Within r2SCAN meta-GGA, Hf$_2$CAs [P6$_3$/mmc, #194] (+2% biaxial strain in the (0001) plane, other dimensions held) is found to have a calculated band gap E$_g$ of 0.00 eV.
ordered Hf$_{0.75}$Zr$_{0.25}$O$_2$ [P-4m2, #115] was studied in DFT-LDA, where its calculated band gap E$_g$ equals 4.29 eV.
Sc$_3$Cu$_3$SeS$_5$ [P31m, #157] was studied in SOGGA, where its calculated band gap E$_g$ equals 0.84 eV.
Within DFT (PBEsol), Mn$_7$S$_2$Te$_5$ [R3m, #160] (on the lattice of Zn7S2Te5) is found to have a calculated band gap E$_g$ of 0.00 eV.
Within HSE06 hybrid DFT, In6GaSb7 [R3] is found to have a calculated band gap E$_g$ of 0.33 eV.
Within DFT-LDA, W$_3$Se$_4$Te$_2$ [Cm, #8] (at 4.5 GPa) is found to have a calculated band gap E$_g$ of 0.00 eV.
NaTaI6 [C2/m] (+2% biaxial strain in the (010) plane) was studied in HSE06+D3, where its calculated band gap E$_g$ equals 1.76 eV.
Within DFT (PBEsol), Zr$_2$VAl$_3$ [R-3m, #166] (no spin) is found to have a calculated band gap E$_g$ of 0.00 eV.
Within HSE06 hybrid DFT, MgLa$_2$TiO$_6$ [R-3, #148] (on the lattice of MgLa2SnO6) is found to have a calculated band gap E$_g$ of 4.81 eV.
UNi$_4$Al [F-43m, #216] (+2% biaxial strain in the (001) plane) was studied in BEEF-vdW, where its calculated band gap E$_g$ equals 0.00 eV.
Within OFR2, Hf$_2$VSi$_2$ [P4/mbm, #127] is found to have a calculated band gap E$_g$ of 0.00 eV.
Ca$_2$MgMoO$_6$ [C2/m, #12] was studied in HSE06 hybrid DFT, where its calculated band gap E$_g$ equals 3.74 eV.